First-principles data

wurtzite AlN (P6$_{3}$mc), Sc$_\text{Al}$-V$_\text{Al}$ associate, charge -1, spin 1, about Cs symmetry, nucleus: Sc with 5 N at 1.96 to 2.73 Å, part of the defect, 4.32 Å from the atom with the most spin
functional: PBEsol on HSE06 geometries
remark: transition-metal guests' couplings missed their lab check
a$_{iso}$(⁴⁵Sc): -2.98 MHz
b(⁴⁵Sc) (where A$_{∥}$ = a + 2b): 1.69 MHz

monoclinic HfO$_{2}$ (P2$_{1}$/c), Sc$_\text{Hf}$-H$_\text{i}$ associate, charge -1, spin 1/2, about C1 symmetry, nucleus: Sc with 7 O at 2.10 to 2.23 Å and 1 H at 2.38 Å, part of the defect, 4.14 Å from the atom with the most spin
functional: DD-PBE0 on HSE06 geometries
remark: transition-metal guests' couplings missed their lab check; this charge is never the stable one
a$_{iso}$(⁴⁵Sc): -0.44 MHz
b(⁴⁵Sc) (where A$_{∥}$ = a + 2b): -0.67 MHz